First-principles data

We ran RPBE//r2SCAN+rVV10 on the reaction HfCp2Cl2 → Hf(C5H5)Cl2* + C5H5* (HfCp2Cl2 = dichlorobis(cyclopentadienyl)hafnium) on clean ruthenium (0001) surface (in-plane cell area 1.01 nm²) (remark: not checked against measurements) and found that its adsorbed-product state energy with respect to the isolated reactants is -0.78 eV. We ran r2SCAN+rVV10//rev-vdW-DF2 on the decomposition of surface-bound Mo(C2H5)I3 to surface-bound Mo(C2H4)I3 and hydrogen adatom on Mo(110) (remark: this method puts whole depositions too far uphill) and found that its reaction energy E_rxn, non-interacting separate adsorbates is -0.79 eV.